First-principles data

Q: What does r2SCAN give for Lu2Co11Ni6 [R-3m]?
A: The formation energy is -0.1 eV/atom.